Computed values

Q: What does DFT (PBEsol) give for the (110) face of SnCa₃Se₄ [P4/mmm, No. 123] (thickness t = 11.8 Å)?
A: The computed band gap is 1.3 eV.

Q: What does optB86b-vdW give for neutral niobium on the gallium site in gallium niobate [I4₁md, No. 109] (vs. pure elements, 36 atoms/cell) (remark: doubtful: it includes the strain energy of another functional's geometry)?
A: The formation energy is -1.5 eV.

Q: What does HSE06 hybrid DFT give for the (100) face of RhRu₅Ta₆ [C2/m, No. 12] (thickness t = 6.2 Å)?
A: The density of states within about 0.2 eV of the Fermi level is 0.617 states/eV per atom.

Q: What does r2SCAN meta-GGA give for a two-dimensional crystal of Ge₂PtSe₂Te₂?
A: The electron affinity is 4.7 eV.